Calculations on SnSi2Ge3 [I-4m2] ([001] axis strained uniaxially by +1%) with DFT-r2SCAN yield an a of 4.037 angstrom, a length of lattice vector c of 17.42 angstrom, a mass density of 4.595 g/cm³, an average nearest-neighbor distance of 2.458 angstrom, a shortest bond length from Ge to its first coordination sphere of 2.427 angstrom and a largest Ge–ligand distance in the first coordination shell of 2.600 angstrom.